{"compound": "monoclinic ordered Cd0.2Hg0.8S0.8Te0.1Se0.1", "space_group": "Pm, no. 6", "method": "PBEsol", "mean Hg–neighbor distance (4 nearest neighbors) [Å]": 2.597}
{"compound": "monoclinic ordered Cd0.5Zn0.125Hg0.375Se", "space_group": "Cm, no. 8", "method": "PBE", "mean Hg–neighbor distance (4 nearest neighbors) [Å]": 2.703, "mean Zn–neighbor distance (4 nearest neighbors) [Å]": 2.518}